First-principles data

Q: What does MS1 give for MoSeTe (#6)?
A: The electronic DOS in a window of about ±0.4 eV centered on the Fermi energy is 0.278 states/eV per atom.

Task: estimate the PBEsol result for Cd₆SSe₃Te₂ (#156).
Answer: electronic DOS in a window of about ±0.4 eV centered on the Fermi energy 0.251 states/eV per atom

Q: What does OFR2 give for Ga₃NAs₂ (#156)?
A: The electronic DOS in a window of about ±0.4 eV centered on the Fermi energy is 0.086 states/eV per atom.

Task: estimate the HSE06 result for Ta5VCo10 (Immm).
Answer: electronic DOS in a window of about ±0.4 eV centered on the Fermi energy 0.338 states/eV per atom, spin polarisation in the vicinity of the Fermi level 29.92 % and largest atomic spin magnetic moment 1.403 μB

Q: What does WC give for Zr4Ir7Ge6 (Im-3m)?
A: The electronic DOS in a window of about ±0.4 eV centered on the Fermi energy is 0.309 states/eV per atom.

Task: estimate the PBEsol result for Mn5FeC2 (Pmn21).
Answer: electronic DOS in a window of about ±0.4 eV centered on the Fermi energy 1.148 states/eV per atom

Task: estimate the LDA result for SnTe₂ (#205) (remark: doubtful).
Answer: electronic DOS in a window of about ±0.4 eV centered on the Fermi energy 0.544 states/eV per atom

Task: estimate the r2SCAN result for La3Cu4Sn4 (I-43m) (on the lattice of La3Cu4Ga4).
Answer: electronic DOS in a window of about ±0.4 eV centered on the Fermi energy 0.542 states/eV per atom

Task: estimate the BLYP result for Ru₃Ir₃Co (#8) (spin spiral, turn angle 120°).
Answer: electronic DOS in a window of about ±0.4 eV centered on the Fermi energy 1.302 states/eV per atom, largest atomic spin magnetic moment 1.197 μB and E − E(parallel-spin start) 134.9 meV per Co atom

Q: What does r²SCAN+D3(BJ) give for HfTaW₆S₁₂Se₄ (#44)?
A: The electronic DOS in a window of about ±0.4 eV centered on the Fermi energy is 0.170 states/eV per atom.

Task: estimate the rev-vdW-DF2 result for HfTaTeSSe₂ (#12) ((010) biaxial strain, ε = -1.6%).
Answer: electronic DOS in a window of about ±0.4 eV centered on the Fermi energy 0.406 states/eV per atom, E_strain 3.480 meV per atom and average in-plane stress (tensile positive) -1.431 GPa

Q: What does TPSS give for Ca3Ag2Zn2P4 (P-3m1)?
A: The electronic DOS in a window of about ±0.4 eV centered on the Fermi energy is 0.091 states/eV per atom.

Task: estimate the LDA result for Sb₂AsTe (#12) (P2/m chemical order, 50% hetero-pairs) (remark: doubtful: a label or description may not fit the structure that was computed).
Answer: electronic DOS in a window of about ±0.4 eV centered on the Fermi energy 0.566 states/eV per atom

Q: What does MVS give for pyrochlore Lu₂Os₂O₇?
A: The electronic DOS in a window of about ±0.4 eV centered on the Fermi energy is 0.144 states/eV per atom, the spin polarisation in the vicinity of the Fermi level is -88.98 % and the largest atomic spin magnetic moment is 1.660 μB.

Task: estimate the LDA result for Mn₂FePt₉ (#164).
Answer: electronic DOS in a window of about ±0.4 eV centered on the Fermi energy 0.863 states/eV per atom, spin polarisation in the vicinity of the Fermi level 3.51 % and largest atomic spin magnetic moment 3.807 μB

Task: estimate the r2SCAN result for FeCo₂Ni₂Pt (#38) (Amm2 chemical order, 71% hetero-pairs).
Answer: electronic DOS in a window of about ±0.4 eV centered on the Fermi energy 0.671 states/eV per atom, spin polarisation in the vicinity of the Fermi level -57.20 %, largest atomic spin magnetic moment 3.098 μB and relative energy E_rel (reference: Cm ordering) -10.34 meV per atom

Q: What does rMS-RPBEl give for Pt₅Ga₃ (#55) (uniaxially strained by -3% along [001])?
A: The electronic DOS in a window of about ±0.4 eV centered on the Fermi energy is 0.279 states/eV per atom.

Task: estimate the r2SCAN result for Ti₅Pd₂NiSi₈ (#6) ((001) biaxial strain, ε = -2%).
Answer: electronic DOS in a window of about ±0.4 eV centered on the Fermi energy 0.399 states/eV per atom, E_strain 9.454 meV per atom and average in-plane stress (tensile positive) -5.237 GPa

Q: What does r²SCAN+SOC give for Lu₆Zn₄CdSi (#65)?
A: The electronic DOS in a window of about ±0.4 eV centered on the Fermi energy is 0.543 states/eV per atom.

Task: estimate the HSE03 result for Ag₃Te₆BrCl₂ (#1) (P = 6 GPa) (remark: doubtful: the average over energy may be far from the value at the Fermi level itself, and can even change the other way).
Answer: electronic DOS in a window of about ±0.4 eV centered on the Fermi energy 0.171 states/eV per atom

Task: estimate the HSEsol+SOC result for SrPtIn (Pnma).
Answer: electronic DOS in a window of about ±0.4 eV centered on the Fermi energy 0.437 states/eV per atom

Q: What does vdW-DF-cx give for TiWRu₃Co₂Ni (#24) (P = 8 GPa)?
A: The electronic DOS in a window of about ±0.4 eV centered on the Fermi energy is 0.971 states/eV per atom.

Task: estimate the r2SCAN result for HgSnAs₂ (#25) (remark: doubtful).
Answer: electronic DOS in a window of about ±0.4 eV centered on the Fermi energy 0.101 states/eV per atom

Task: estimate the TPSS result for Bi₂Ta₂O₇ (#227).
Answer: electronic DOS in a window of about ±0.4 eV centered on the Fermi energy 0.527 states/eV per atom

Q: What does TM give for ZrCo₂SiGe (#107)?
A: The electronic DOS in a window of about ±0.4 eV centered on the Fermi energy is 0.600 states/eV per atom.

Task: estimate the PBEsol+SOC result for Nb₃Co₂Rh (#8).
Answer: electronic DOS in a window of about ±0.4 eV centered on the Fermi energy 1.086 states/eV per atom

Q: What does rev-vdW-DF2 give for NbSnS₄ (#59)?
A: The electronic DOS in a window of about ±0.4 eV centered on the Fermi energy is 0.510 states/eV per atom.

Q: What does PBEsol+SOC give for MnAg9Au2 (P4/mmm)?
A: The electronic DOS in a window of about ±0.4 eV centered on the Fermi energy is 0.362 states/eV per atom, the largest atomic spin magnetic moment is 3.973 μB and the largest single-atom μ_orb (magnitude) is 0.005 μB.

Q: What does SCAN give for YGa₁₂ (#225)?
A: The electronic DOS in a window of about ±0.4 eV centered on the Fermi energy is 0.198 states/eV per atom.

Task: estimate the HSE06 result for Co5CuAg6 (Cmmm).
Answer: electronic DOS in a window of about ±0.4 eV centered on the Fermi energy 0.273 states/eV per atom, spin polarisation in the vicinity of the Fermi level -16.12 % and largest atomic spin magnetic moment 2.414 μB

Task: estimate the HSE06 result for Co₂PdPtMn₈ (#12) (remark: doubtful: the cell isn't fully relaxed).
Answer: electronic DOS in a window of about ±0.4 eV centered on the Fermi energy 0.409 states/eV per atom, spin polarisation in the vicinity of the Fermi level -39.88 % and largest atomic spin magnetic moment 4.314 μB

Q: What does HSE06 give for Ti₅Co₆Cu (#71) (uniaxial strain ∥ [001]: +3%, transverse dimensions constant)?
A: The electronic DOS in a window of about ±0.4 eV centered on the Fermi energy is 0.409 states/eV per atom, the E_strain is 10.58 meV per atom and the axial stress under uniaxial loading (tensile positive) is 8.857 GPa.